First-principles data

[HSE06 on r2SCAN+rVV10 geometries] unsupported (011) nanosheet comprising 5 cationic layers of orthorhombic Pbcn-ZrO2, indexed on a 5.0 × 5.6 × 5.2 Å cell, bare (remark: not checked against measurements; the Pbcn crystal isn't quite a minimum; it may have no barrier to the lower form; only metastable; the k-mesh can miss a band edge): E_vac − E_VBM averaged over both surfaces = 7.33 eV, EA (average of both surfaces) = 1.74 eV, calculated band gap (counting any surface states) = 5.6 eV